DFT results

At the r²SCAN+rVV10 level, the band of the bend of OH bonded to Al and Si (one mode per cell) at the reacting site after the step Al-O-H* + Hf(NMe2)4 → Al-O-Hf(NMe2)3* + HNMe2 (earlier: AlMe3 monomer binds at O-H and loses Me as CH4, then H2O replaces the grafted group's Me with OH, releasing CH4 (twice)) on α-cristobalite SiO2(101) with 4.9 single silanols per nm² (1.6 nm² cell) (remark: such values missed their lab check in r2SCAN+rVV10; the product may have lower forms) shows a vibrational frequency in the harmonic approximation of 1225 1/cm and a harmonic frequency with H replaced by D of 927 1/cm.
At the RPBE level, the O-Nb pair (OSe–NbW) in 2H-tungsten diselenide (No. 194) (2H polytype, at the measured lattice, charge -1, Cs symmetry, local vibrational mode: the highest of 5) shows a vibrational frequency in the harmonic approximation of 500 1/cm.
According to rev-vdW-DF2, the band of the Al-O stretch of OH bonded to two Al and Hf (mixed with the C-C stretch of CH3 bonded to C; one mode per cell) at the reacting site after the step O-H* + Hf(MeCp)2Me(OMe) → O-Hf(MeCp)2(OMe)* + CH4 on hydroxylated α-Al2O3(0001) (15.3 bridging OH/nm²) (supercell cross-section 1.4 nm²) (remark: such values missed their lab check in r2SCAN+rVV10; the product may have lower forms) has a vibrational frequency in the harmonic approximation of 624 1/cm.
According to r2SCAN, the La-C pair (LaZr–CO) in ordered Hf0.5Zr0.5O2 (No. 7) (polar orthorhombic phase, Hf and Zr in alternate (001) planes, charge -1, at a 4-fold site of O, C1 symmetry, local vibrational mode: the only one, an asymmetric Hf-C-Zr stretch) (remark: its lab check passed, but had no case like this) has a vibrational frequency in the harmonic approximation of 866 1/cm and a harmonic LVM frequency (defect carbon as ¹³C instead of ¹²C) of 837 1/cm.